According to PBEsol+DMFT, Ni2Cu4Pd in P-1, No. 2 has a largest lasting moment of a d shell in the paramagnet of 0.290 μB, a largest instantaneous moment of a d shell of 0.998 μB and a mass enhancement of the quasiparticles of 1.906.
According to PBEsol+DMFT, a neutral Al-site vacancy (VAl) (14-fold site) in Al8Fe4Nd in I4/mmm, No. 139 (calculated in a cell of 26 atoms) has a largest lasting moment of a d shell in the paramagnet of 1.154 μB and a largest instantaneous moment of a d shell of 2.000 μB.